{"compound": "orthorhombic hafnium oxide HfO2", "space_group": "Pca21", "system": "Si_Hf-N_O, charge 0, spin 1/2, on the O site with 3 Hf at a mean 2.10 Å, about C1 symmetry, nucleus: O with 1 Si at 1.73 Å and 2 Hf at 2.19 to 2.46 Å, 2.4 Å from the atom with the most spin", "method": "PBEsol on HSE06 geometries", "remark": "this charge is never the stable one; the electron may be partly the host's own", "isotropic ¹⁷O hyperfine constant A_iso [MHz]": -25.4, "¹⁷O dipolar hyperfine coupling T (A∥ = a_iso + 2T) [MHz]": -16.2, "oxygen-17 quadrupole coupling constant (QCC) [MHz]": -3.50, "atomic spin population (Voronoi partitioning) [electrons]": 0.099}
{"compound": "alpha-Al2O3", "space_group": "R-3c", "system": "C_Al-C_Al, charge +3, spin 1/2, about C1 symmetry, nucleus: O with 3 Al at 1.80 to 1.84 Å, 2.63 Å from the atom with the most spin", "method": "r²SCAN on HSE06 geometries", "remark": "in a test radical the isotropic part was over 25% off the all-electron value", "isotropic ¹⁷O hyperfine constant A_iso [MHz]": -9.21, "¹⁷O dipolar hyperfine coupling T (A∥ = a_iso + 2T) [MHz]": -7.47}